DFT results

Within r²SCAN+rVV10, monoclinic P21/c Hf0.5Zr0.5O2 doped with 18.8% Ti on the cation sites (stress-free, one quasi-random Hf13Zr13Ti6O64 cell) is found to have an effective coordination number of Ti of 5.7, a mean bond length of Ti of 1.998 Å, an effective coordination number of Hf of 6.7, a mean bond length of Hf of 2.121 Å, an effective coordination number of Zr of 6.7 and a mean bond length of Zr of 2.132 Å.
Within r²SCAN+rVV10, one Ne atom on substrate-free graphene with a hexagonal six-vacancy cluster and O_C substitutions at its 6 rim sites (in its physisorption well) is found to have a distance from the sheet's mid-plane of 1.33 Å, a lateral distance from the defect's centre of 0.01 Å, a Bader charge of Ne of -0.01 e, a shortest distance from the guest Ne to the sheet's O of 3.12 Å, a largest displacement of an atom of the sheet of 0.00 Å and a net spin moment of 0.00 μB.
HF on Si-terminated CoSi2(111) was studied in detailed balance with unit sticking on RPBE//rev-vdW-DF2 (remark: the same calculation in rev-vdW-DF2 missed its lab check on binding energies), where its log10 of the desorption rate constant in s⁻¹ (200 °C) equals 13.2, its log10 of the desorption rate constant in s⁻¹ (300 °C) equals 13.2 and its log10 of the desorption rate constant in s⁻¹ (400 °C) equals 13.3.
Within r²SCAN + harmonic transition-state theory, a threefold-coordinated Si atom with one dangling bond and three Si neighbours, near the interface between HfO2 and Si(001) (0.6 Å into the Si from interface 1, the upper (001) face of Si against HfO2, total charge +1, reaction: among the atoms of Si-H + H on an anion, a step that breaks Si-H and O-H and forms Si-H and O-H) (remark: one path at one site in one model; a more direct path may be much lower; the reactants have a lower arrangement; only H's modes are counted; no tunnelling; the same calculation in HSE06 missed its lab check) is found to have a kinetic isotope effect on the forward rate, hydrogen over deuterium (at 125 °C) of 2.8 and a kinetic isotope effect on the forward rate, hydrogen over deuterium (at 400 °C) of 1.8.
Within DFT (r2SCAN), Ga_i in a-SiBCN:H (8% H) (charge +3, mean over cells' lowest sites) (remark: this method missed its lab check; the glass is a bond-switching model; the guest binds to a flaw of the glass in some cells) is found to have a distance from Ga to its nearest atom of 2.03 Å.
the reaction Mo(CH2CHCH2)Cp(CO)2* → Mo(CH2CHCH2)(CO)2* + (Cp)* on Mo(110) precovered with 4.6 H per nm² (1.75 nm² cell) was studied in harmonic transition-state theory on rev-vdW-DF2 (remark: this method missed its lab check on clean surfaces' barriers; a bond is so stretched that an adsorbate may be little more than its pieces; an adsorbed state may be short-lived; may be too fast, as any rise to the separated fragments isn't counted; DFT didn't follow the whole path), where its log10 of the forward rate constant in s⁻¹ (200 °C) equals -6.4, its log10 of the forward rate constant in s⁻¹ (300 °C) equals -3.0 and its log10 of the forward rate constant in s⁻¹ (400 °C) equals -0.6.
Within LAK on r²SCAN geometries, an O atom (bonded to 4 In at 2.11 to 2.56 Å) in low-density amorphous InGaZnO4 (5.53 g/cm³) (defect-free, quenched sample 5) (remark: such values missed their lab check; a learned potential made the glass) is found to have a quadrupole coupling C_Q of ¹⁷O of 2.01 MHz.
Vacancy-assisted cobalt migration in cubic NbC [Fm-3m, no. 225] (on Nb's site, paired with a vacancy of Nb) was studied in DFT (r2SCAN) (remark: this method missed its lab check; a lower path may be missing), where its activation energy of diffusion at a fixed vacancy concentration equals 3.82 eV.
atomic S adsorbed on amorphous Al2O3 with 7.2 OH per nm² (coverage 0.90 per nm², reacted: SOH (with OH from the surface, on Al)) was studied in r²SCAN+rVV10 (remark: not checked against measurements; one small patch, and a learned potential made the glass; the surface is metastable, as it has a lower form; other products may be lower), where its reactive adsorption energy from the gas (negative if exothermic) equals -1.59 eV.
Within rev-vdW-DF2//r²SCAN+rVV10, the reaction PH3(g) → PH2* + H* (dissociative adsorption) at the two atoms of one dimer (bare Ge and bare Ge) on clean Ge(001)-2×1 (2.56 nm² cell) (remark: not checked against measurements) is found to have an adsorption energy before reaction (negative if bound) of -0.83 eV and a reaction energy (from the separated reactants to the product) of -1.20 eV.
An In atom (bonded to 5 O; 3.26 Å from the defect) at interstitial H (charge -1; as H on metal; nearest metals In at 1.7 Å, Zn at 1.9 Å, Ga at 2.3 Å, Ga at 2.9 Å and In at 3.3 Å) in amorphous 1:3:2 indium-gallium-zinc oxide was studied in DFT (r2SCAN) (remark: such values missed their lab check, which had only other elements; a learned potential made the glass; usually not the lowest form at this charge), where its quadrupole coupling C_Q of ¹¹⁵In equals 153 MHz and its field-gradient asymmetry η equals 0.73.
Within HSE06 (relaxed in HSE06), hydrogen interstitial (H_i) in amorphous In-Zn oxide with In:Zn = 1:5 (150-atom sample no. 4, Fermi level at the conduction band minimum, against ½H2) (remark: a learned potential made the glass; not checked against measurements) is found to have a formation energy at the most stable site (charge +1) of -1.10 eV and a formation energy at the most stable site (charge -1, counting only the hydride at -1) of 0.65 eV.